Within MACE-MPA-0 (machine-learned potential), a neutral vacancy on the Na sublattice (V_Na) in Na2MgSn (P6_3/mmc, No. 194) (32-atom supercell at +1.5% equibiaxial strain parallel to (0001), pure elements as reservoirs) is found to have a formation energy E_f of 0.65 eV.
Within DFT-PBE, Mg2SnO4(010) surface (Pbam, No. 55) (thickness t = 14.7 Å) (remark: doubtful: it includes the strain energy of another functional's geometry) is found to have a surface formation energy of 1.15 J/m2.
Within DFT-HSE06, GeBiInTe4 (R3m, No. 160) is found to have a calculated minimum vertical band gap of 1.069 eV.
ZrOSe(100) surface (P4/nmm, No. 129) (thickness t = 3.6 Å) was studied in DFT-PBEsol, where its surface formation energy equals 0.53 J/m2.
Cs4SnGeI12 (R-3m, No. 166) was studied in r2SCAN+D3(BJ)-ATM, where its volume per atom equals 43.4 Å³/atom.
InGa2Al2Sb2As3 (Cm) was studied in DFT-PBE (remark: doubtful: the gap is so narrow that the bands may be inverted), where its electron effective mass equals 0.03 m_e.
CuAu-ordered InGaP2 was studied in PBE+D4, where its volume per atom equals 22.7 Å³/atom.
A neutral vacancy on the Ti sublattice (V_Ti) in TiNbCo4 (F-43m, No. 216) (calculated in a cell of 24 atoms) was studied in DFT-PBEsol, where its mean outward NN displacement Δr around the defect equals -0.042 Å and its maximum host-atom displacement equals 0.251 Å.
A nanosheet of BiSb7S6Se6 was studied in PET-OMat-S (machine-learned potential) (remark: doubtful: it includes the strain energy of another functional's geometry), where its E_f equals -0.25 eV/atom.
Within rev-vdW-DF2, a nanosheet of rucklidgeite (PbBi2Te4) (R-3m, No. 166) (1L nanosheet) is found to have an IP of 5.58 eV.
Cd2PI(11-20) surface (R3m, No. 160) (thickness t = 8.7 Å) was studied in DFT-r2SCAN, where its IP equals 5.49 eV.
A neutral Co antisite on the Al site (Co_Al) in TiCo4Al (F-43m, No. 216) (calculated in a cell of 24 atoms) was studied in DFT-PBEsol, where its density of states within about 0.4 eV of the Fermi energy equals 1.286 states/eV per atom, its spin polarization P close to the Fermi level equals -41.18 %, its net spin magnetic moment per cell equals 12.18 μB and its maximum atom-resolved spin moment equals 1.331 μB.
A neutral Ga antisite on the P site (Ga_P) in Ga4P3N (P-43m, No. 215) (calculated in a cell of 32 atoms) was studied in DFT-PBE, where its mean outward NN displacement Δr around the defect equals 0.068 Å and its maximum host-atom displacement equals 0.213 Å.
Within DFT-PBEsol, Si substituting for N in a sheet of BN (1 in 16) (remark: doubtful) is found to have an IP of 5.33 eV.
CoAl(10-10) surface (P6_3/mmc, No. 194) (thickness t = 9.3 Å) was studied in DFT-PBEsol (remark: doubtful: the cells may differ in a second way, such as a distortion that only some of them made, so their differences needn't come from the stated change), where its density of states within about 0.4 eV of the Fermi energy equals 0.922 states/eV per atom, its spin polarization P close to the Fermi level equals -21.07 % and its maximum atom-resolved spin moment equals 0.576 μB.
A (001) thin film of ScLuO3 (≈12-Å-thick layer, indices in the ordered crystal's lattice basis) was studied in DFT-PBE, where its calculated minimum vertical band gap equals 3.963 eV.
Within DFT-PBEsol, a neutral vacancy on the As sublattice (V_As) (next to 4 Al) in Ga2Al2As3Sb (R3m, No. 160) (calculated in a cell of 32 atoms) is found to have a mean outward NN displacement Δr around the defect of -0.290 Å and a maximum host-atom displacement of 0.543 Å.
Within DFT-PBEsol, Cd substituting for Al in Sc2InAlN4 (Pmm2) (1 in 4) is found to have an energy of substitution of 3.93 eV.
Within DFT-PBEsol, the (11-20) surface of GeSiC2 (R3m) (4.7 Å film, hydrogen-capped) is found to have a film thickness t between the outermost non-hydrogen atom centers of 3.200 Å and a shortest distance between non-H atoms of 1.870 Å.
A nanosheet of Al2TeSe was studied in vdW-DF2 (remark: doubtful), where its electron affinity (EA) equals 3.34 eV.
SiGe5N8 (R-3m, No. 166) was studied in GLLB-SC, where its electron effective mass equals 0.23 m_e.
Within DFT-PBEsol, neutral O at an interstitial site (O_i) in WMoN2 (P6_3/mmc, No. 194) (calculated in a cell of 32 atoms) is found to have a maximum host-atom displacement of 0.363 Å.
The (001) surface of clinopyroxene MgGeO3 (C2/c) (5.1 Å film) was studied in PBE+D3(BJ), where its electron affinity (EA) equals 3.82 eV.
Within PBE+D3(BJ), a neutral B vacancy in AlB3P4 (P-43m) (32-atom cell) (remark: doubtful: the moment doesn't fit the electron count, so bands are partly filled on this k-mesh) is found to have a net spin magnetic moment per cell of 0.778 μB and a maximum atom-resolved spin moment of 0.117 μB.
Within DFT-r2SCAN, GeSi2C2Sn(010) surface (Cm, No. 8) (thickness t = 3.4 Å) is found to have an average nearest-neighbour interatomic distance of 1.922 Å, a film thickness (nucleus to nucleus) of 3.676 Å and a minimum nearest-neighbour distance of 1.761 Å.
Within SevenNet-l3i5 (machine-learned potential), Ba2Sr3CdO6 (Pmm2, No. 25) is found to have an E_f of -2.33 eV/atom.
Within r2SCAN+rVV10, Pb substituting for Al (site 2 of 5) in CuAl7 (P2/m) (1 in 28) is found to have an energy of substitution of 1.74 eV.
Mg5Pb(10-10) surface (P-62m, No. 189) (thickness t = 14.5 Å) was studied in DFT-PBEsol, where its average nearest-neighbour interatomic distance equals 3.134 Å, its film thickness (nucleus to nucleus) equals 12.81 Å and its minimum nearest-neighbour distance equals 3.041 Å.
Within DFT-PBE, CaRh2O4 (Fd-3m, No. 227) is found to have a cell length a of 8.949 Å.
Within SevenNet-l3i5 (machine-learned potential), the (010) facet of lautite (CuAsS) (thickness t = 7.7 Å) is found to have a surface formation energy of 0.29 J/m2.
InAlO3 (R3c, No. 161) was studied in DFT-r2SCAN, where its volume per atom equals 10.2 Å³/atom.
Within rev-vdW-DF2, Cl substituting for S (site 1 of 2) in FePS3 (C2/m) (16.7% Cl) is found to have a cell length a of 5.751 Å, a lattice constant b of 10.47 Å, a cell length c of 6.619 Å, an average distance from the dopant site to its nearest neighbor of 2.093 Å and a lattice volume change on a per-atom basis of 3.628 %.